Calculated properties

Q: What does DFT-HSE06 give for a neutral O vacancy in a sheet of CuAsO2 (32-atom cell, from the pure elements) (remark: doubtful: it includes the strain energy of another functional's geometry)?
A: The E_f is 3.4 eV.

Task: estimate the WC result for neutral Cu at an interstitial site in tetragonal AgCsCl2 (pure-element reservoirs, 32-atom supercell).
Answer: E_f 3.1 eV